{"formula": "Hf4SnC2As", "sg": "P-6m2", "case": "v_C⁰, 32 atoms per supercell, pure elements as reference", "xc": "r2SCAN", "formation energy [eV]": 3.55}
{"formula": "Pd8In2Bi", "sg": "P4/mmm", "case": "v_In⁰, 33 atoms per supercell, pure elements as reference", "xc": "HSE06", "remark": "doubtful: it includes the strain energy of another functional's geometry", "formation energy [eV]": 4.02}
{"formula": "La2Rh3Hg", "sg": "R-3m", "xc": "r2SCAN", "density of states N(E) averaged over approximately E_F ± 0.4 eV [states/eV per atom]": 0.609}
{"formula": "ordered CoSn0.5Ge0.5", "sg": "P2_1/c", "xc": "MS-B86bl", "density of states N(E) averaged over approximately E_F ± 0.4 eV [states/eV per atom]": 0.740}
{"formula": "Ag3InGa3(0001)", "sg": "P6_3/mmc", "case": "4.7-Å-thick slab", "xc": "r2SCAN", "work function φ [eV]": 4.39}
{"formula": "ZrPdSn", "sg": "P63/mmc", "xc": "BEEF-vdW", "density of states N(E) averaged over approximately E_F ± 0.2 eV [states/eV per atom]": 0.708}
{"formula": "ZrV4Mo", "sg": "F-43m", "xc": "LDA", "density of states N(E) averaged over approximately E_F ± 0.4 eV [states/eV per atom]": 1.331}
{"formula": "UFe3B2", "sg": "P6/mmm", "case": "v_B⁰, 36-atom supercell", "xc": "PBEsol", "mean outward displacement of first-shell atoms from the defect site [angstrom]": 0.005, "maximum host-atom displacement [angstrom]": 0.062}
{"formula": "AgCu2AuSn2(010)", "sg": "Cmcm", "case": "6.3-Å-thick slab", "xc": "PBEsol", "density of states N(E) averaged over approximately E_F ± 0.2 eV [states/eV per atom]": 0.297}
{"formula": "MgAuSb", "sg": "I-4m2", "case": "Sn_Sb, 25% Sn doping, -2% biaxial strain in the (001) plane", "xc": "PBEsol", "a [angstrom]": 4.470, "unit-cell edge length c [angstrom]": 6.562, "⟨d_NN⟩ (dopant site, 4-fold coordination) [angstrom]": 2.758, "relative change in mean atomic volume [%]": -0.953}
{"formula": "La2Ni3ZnSi4", "sg": "C222", "case": "Co_Ni (5-fold site), substitution level 1/9", "xc": "r2SCAN", "ΔE_sub [eV]": 0.50}
{"formula": "ordered HfPtSe2.5Te1.5", "sg": "Pm", "case": "v_Pt⁰ (next to 3 Se and 3 Te), 24 atoms per supercell, pure elements as reference", "xc": "SevenNet-l3i5 (machine-learned potential)", "remark": "doubtful: it includes the strain energy of another functional's geometry", "formation energy [eV]": 2.09}